Compound  Space group  Case  Functional  Remark  Result
orthorhombic ordered PtGe₀.₅Si₀.₅(010) slab  Pmc2₁  film 18.2 angstroms in thickness  PBE  -  N(E) within ~0.2 eV of E_F 0.385 states/eV per atom
rhombohedral Mg₂TiGeO₆  R3  -  HSEsol  -  theoretical band gap E_g 4.89 eV
orthorhombic ordered PdGe₀.₅Si₀.₅  Pmc2₁  -  PBEsol  doubtful: it includes the strain energy of another functional's geometry  ΔE_f -0.51 eV atom⁻¹
triclinic HgMg₂ZnS₂Te₂  P1  -  MACE-MPA-0+D3(BJ) (machine-learned potential)  -  energy relative to the composition-weighted average of HgZn₃S₂Te₂ and HgMg₃S₂Te₂ in their Cm forms 29.48 meV per atom